{"compound": "a single Zn adatom on Au(100)", "method": "PBEsol", "remark": "the same calculation in r2SCAN+rVV10 missed its lab check on barriers", "hopping diffusion barrier in the easiest direction [eV]": 0.674, "barrier for exchange with a surface atom [eV]": 0.332}